Calculated properties

Q: What does optB88-vdW//rev-vdW-DF2 give for the SiI₃OC(CH₃)(CHC(CH₃)(O))* → acac* + SiI₃* step on NiSi(010) (Ni/Si termination, axes b < a < c) (acac: acetylacetonate) (remark: not checked against measurements; a lower, chelated state may have been missed; an adsorbate has partly split)?
A: The reaction energy with each species adsorbed separately is -1.52 eV.

Q: What does r²SCAN give for O_i in the interfacial region of HfO₂ on Si(001) (0.5 Å into the amorphous HfO2 from interface 1, the upper (001) face of Si against HfO2, bonded to 1 Hf + 2 Si at charge 0, bonded to 1 Hf + 1 Si at charge -2, Fermi level at the VBM of Si, against O2 molecules) (remark: one site in one model; its rebonding leaves an atom further out short of a bond; not converged with the cell's size; not checked against measurements)?
A: The ΔHf (q = -1) is -0.97 eV.

Q: What does LC-ωPBE-D3(BJ)/SMD//B3LYP-D4 give for the wet-chemical oxidation of the Ge-Ge bond in a Ge(OH)₃-GeH₃ cluster representing germanium by aqueous ClO⁻ (pathway other than the lowest located, oxidation via two or more elementary steps, 3 additional waters treated explicitly, 1 molar etchant) (remark: this method missed its lab check; only the oxidant's O transfer was searched, and its Cl transfer may be much faster; ωB97M-V's barriers for Ge and SiGe are far above those from measured etch rates)?
A: The Gibbs free energy of activation ΔG‡ at 25 °C for the greatest climb from the reactants or any previously reached minimum is 110.1 kJ mol⁻¹.

Task: estimate the TASK on r2SCAN geometries result for crystalline Si₃Ge (P-4m2) with 7.5×10²⁰ cm⁻³ of Tl impurities at 6.25% Ge-site occupancy (periodically doped ordered alloy, neutral impurities, r2SCAN cell parameters from before doping, excluding SOC) (remark: the same calculation in HSE06 missed its lab check).
Answer: optical (conductivity) effective mass of holes 0.326 m₀ and bare plasma energy 1.79 eV